First-principles data

* AsGeNaO5 (C2/c): DFT (r2SCAN) electron DOS effective mass 0.38 mₑ, effective density of states in the conduction band at 300 K 5.8e+18 cm⁻³, ΔE to next CB 1.98 eV, effective hole mass 4.0 mₑ, hole DOS effective mass 7.6 mₑ, effective density of states in the valence band at 300 K 5.3e+20 cm⁻³
* GdN3Y2 (P-3m1): DFT (r2SCAN) electron DOS effective mass 0.32 mₑ, effective density of states in the conduction band at 300 K 4.5e+18 cm⁻³, spacing of the two lowest conduction bands in the spin channel of the CBM 3.25 eV, energy separation to the opposite-spin conduction band minimum 0.28 eV, effective hole mass 0.47 mₑ, hole DOS effective mass 0.69 mₑ
* BiGe3LiTe5 (R3m): r²SCAN+rVV10 electron DOS effective mass 2.2 mₑ, effective density of states in the conduction band at 300 K 7.9e+19 cm⁻³, ΔE to next CB 0.00 eV, effective hole mass 0.40 mₑ, hole DOS effective mass 1.2 mₑ, effective density of states in the valence band at 300 K 3.4e+19 cm⁻³
* C5H12Br3Cu2N (P-1): r²SCAN+rVV10 electron DOS effective mass 0.77 mₑ, effective density of states in the conduction band at 300 K 1.7e+19 cm⁻³, ΔE to next CB 1.18 eV, effective hole mass 15 mₑ, hole DOS effective mass 12 mₑ, effective density of states in the valence band at 300 K 1e+21 cm⁻³
* monoclinic HO2Yb: DFT (r2SCAN) electron DOS effective mass 21 mₑ, effective density of states in the conduction band at 300 K 2.3e+21 cm⁻³, spacing of the two lowest conduction bands in the spin channel of the CBM 0.00 eV, effective hole mass 4.3 mₑ, hole DOS effective mass 6.6 mₑ, effective density of states in the valence band at 300 K 4.3e+20 cm⁻³
* CeLi3Np2S6 (C2/m): DFT (r2SCAN) electron DOS effective mass 0.64 mₑ, effective density of states in the conduction band at 300 K 1.3e+19 cm⁻³, spacing of the two lowest conduction bands in the spin channel of the CBM 0.43 eV, energy separation to the opposite-spin conduction band minimum 0.49 eV, hole DOS effective mass 20 mₑ, effective density of states in the valence band at 300 K 2.2e+21 cm⁻³
* CoKO8S2 (C2/m): r²SCAN+U electron DOS effective mass 8.6 mₑ, effective density of states in the conduction band at 300 K 6.4e+20 cm⁻³, spacing of the two lowest conduction bands in the spin channel of the CBM 0.26 eV, effective hole mass 5.5 mₑ, hole DOS effective mass 7.8 mₑ, effective density of states in the valence band at 300 K 5.4e+20 cm⁻³
* C17H15ClO2 (P21): r²SCAN+rVV10 electron DOS effective mass 4.6 mₑ, effective density of states in the conduction band at 300 K 2.5e+20 cm⁻³, ΔE to next CB 0.00 eV, effective hole mass 5.7 mₑ, hole DOS effective mass 4.5 mₑ, effective density of states in the valence band at 300 K 2.4e+20 cm⁻³
* CdK2Te2 (Ibam): r²SCAN+rVV10 electron DOS effective mass 0.75 mₑ, effective density of states in the conduction band at 300 K 1.6e+19 cm⁻³, ΔE to next CB 0.48 eV, effective hole mass 1.7 mₑ, hole DOS effective mass 2.1 mₑ, effective density of states in the valence band at 300 K 7.6e+19 cm⁻³
* Br6HoRbSr (P-31c): r²SCAN+rVV10 electron DOS effective mass 8.3 mₑ, effective density of states in the conduction band at 300 K 6e+20 cm⁻³, ΔE to next CB 0.00 eV, effective hole mass 4.8 mₑ, hole DOS effective mass 10 mₑ, effective density of states in the valence band at 300 K 8.5e+20 cm⁻³
* C12H10Cl2CuN2O5 (P-1): r²SCAN+rVV10 electron DOS effective mass 12 mₑ, effective density of states in the conduction band at 300 K 1e+21 cm⁻³, spacing of the two lowest conduction bands in the spin channel of the CBM 0.03 eV, energy separation to the opposite-spin conduction band minimum 0.32 eV, hole DOS effective mass 11 mₑ, effective density of states in the valence band at 300 K 8.7e+20 cm⁻³
* half-Heusler NiSiTi: DFT (r2SCAN) electron DOS effective mass 2.4 mₑ, effective density of states in the conduction band at 300 K 9.3e+19 cm⁻³, ΔE to next CB 0.64 eV, effective hole mass 1.4 mₑ, hole DOS effective mass 7.2 mₑ, effective density of states in the valence band at 300 K 4.9e+20 cm⁻³